Simulation summary

According to PBEsol+DMFT, vanadium ditelluride [#164] (applied [1-100]–[0001] shear of +2.4%) has a largest paramagnetic-state d-shell local moment at long times of 1.224 μ_B, a highest instantaneous on-site magnetic moment of the d electrons of 2.204 μ_B and a mass enhancement m*/m of 2.210.
At the PBEsol level, ZnPbP$_2$ [#122] shows a cell volume per atom of 23.5 Å^3/atom.